Computed values

a single Al adatom on the Al_0.75Ga_0.25 surface alloy on Al(111) (alloyed in the top layer only) was studied in r²SCAN+rVV10 (remark: the added element's arrangement is assumed), where its shortest distance to an Ga atom at the most stable adsorption site equals 2.54 Å, its z_ad − z_top(clean) at the lowest-energy site equals 1.81 Å and its abs(m_s) of the adatom from Hirshfeld partitioning, lowest-energy adsorption site equals 0.00 μB.